r2SCAN+rVV10 gives perovskite CaTiO3:Ba,Hf (4 Ba_Ca + 4 Hf_Ti per 8 f.u.) (one quasi-random cell, stress-free, space group P1) (remark: not checked against measurements) a mean bond length of Ca of 2.540 Å, a shortest bond of Ca of 2.361 Å, an effective coordination number of Ca of 7.6, a largest displacement of Ca from its ideal site of 0.57 Å, a mean bond length of Ba of 2.810 Å and a shortest bond of Ba of 2.622 Å.